* rutile GeO2, nitrogen interstitial: DD-RSH-CAM d_min(N–O), q = +3 1.37 angstrom